DFT results

formula  symmetry  case  method  result  lab value
beta-cuprous chloride  -  -1% uniaxial strain along [1-100]  HSE06  calculated band gap Eg 2.37 eV  unstrained CuCl (F-43m): band gap = 3.4 eV (direct)
Ba2SrTi3O9  #38  -  PBEsol  calculated minimum direct band gap 2.336 eV  -